Computed values

Q: What does M06-SX give for IrAl3 (P-3m1)?
A: The calculated VBM–CBM gap is 0.00 eV.

Task: estimate the HSE06 hybrid DFT result for MgGa2PbN4 (Pmm2).
Answer: calculated VBM–CBM gap 1.06 eV

Task: estimate the Hartree-Fock result for LaCuSnS3 (P21/m) (same cell size and shape as YCuSnS3).
Answer: calculated VBM–CBM gap 6.72 eV

Q: What does r2SCANh give for Ga3P2As (C222)?
A: The calculated VBM–CBM gap is 2.11 eV.

Task: estimate the DFT (PBEsol) result for Cd2SiGeP2Bi2 (C2).
Answer: calculated VBM–CBM gap 0.00 eV

Task: estimate the HSE06 hybrid DFT result for SrSnTe2 (Cm).
Answer: calculated VBM–CBM gap 1.06 eV

Q: What does r2SCAN-L give for Co2CuAl (Fm-3m)?
A: The calculated VBM–CBM gap is 0.00 eV.

Task: estimate the HSE06 hybrid DFT result for Cu2Ge3S2Se3 (R3m) (under an applied pressure of 0.5 GPa).
Answer: calculated VBM–CBM gap 0.00 eV

Task: estimate the HSEsol result for BaPtSe (P63/mmc).
Answer: calculated VBM–CBM gap 0.00 eV

Task: estimate the rev-vdW-DF2 result for CdPb3SSeTe2 (Cm).
Answer: calculated VBM–CBM gap 0.81 eV

Q: What does DFT-LDA give for Cu2HgSnSe3Te (Cm)?
A: The calculated VBM–CBM gap is 0.00 eV.

Task: estimate the RS-DDH result for NaS (P-6m2).
Answer: calculated VBM–CBM gap 2.65 eV

Q: What does DFT (PBEsol) give for TiRuCN (Pmm2)?
A: The calculated VBM–CBM gap is 0.00 eV.

Task: estimate the WC result for Sc4CSe3 (Cmmm).
Answer: calculated VBM–CBM gap 0.00 eV

Q: What does HSE06 hybrid DFT give for rhombohedral KNbO3 (R3m) (+2% biaxial strain in the (11-20) plane)?
A: The calculated VBM–CBM gap is 3.78 eV.

Task: estimate the HSE06+D3 result for Si2SeS3 (P21).
Answer: calculated VBM–CBM gap 4.02 eV

Task: estimate the HSE06 hybrid DFT result for Pb3Sn3SeS5 (Cm).
Answer: calculated VBM–CBM gap 0.97 eV

Task: estimate the HISS result for NbIr2Cu (P4/mmm).
Answer: calculated VBM–CBM gap 0.00 eV

As measured, unstrained PdIn (B2, Pm-3m) has a band gap of 0 eV (a metal, no gap).
Task: estimate the HSE06 hybrid DFT result for PdIn (P63/mmc) (same cell size and shape as AuIn).
Answer: calculated VBM–CBM gap 0.00 eV

Q: What does r2SCAN+SOC give for Zr2MoCu (P4/mmm) (same cell size and shape as Zr2MoAu)?
A: The calculated VBM–CBM gap is 0.00 eV.

Q: What does HSE06 hybrid DFT give for LiHg2BSe4 (I-4)?
A: The calculated VBM–CBM gap is 1.64 eV.

Q: What does PBEsol+DMFT give for ZrRuIrSi2 (I-4m2) (same cell size and shape as ZrRuCoSi2)?
A: The calculated VBM–CBM gap is 0.00 eV.

Experimentally, unstrained YGe (Cmcm) has a band gap of 0 eV (metallic, no gap).
Task: estimate the r2SCAN meta-GGA result for CrB-type YGe (Cmcm) (biaxial ε_∥ = -0.8%, (001) plane).
Answer: calculated VBM–CBM gap 0.00 eV

Task: estimate the HSE06 hybrid DFT result for IrPd3Cu4 (P4/mmm).
Answer: calculated VBM–CBM gap 0.00 eV